Simulation summary

Crystal	Case	measured	Functional	Computed band gap [eV]
alpha-silver gallate	+6.75% shear strain between [1-100] and [11-20]	unstrained AgGaO2 (α, delafossite, R-3m): band gap = 2.38 eV	AM05	0.62